| Crystal | Space group | Method | Calculated VBM–CBM gap [eV] |
|---|---|---|---|
| RuNi$_7$Si$_4$ (ruthenium nickel silicide) | C2/m | DFT-PBE | 0.0 |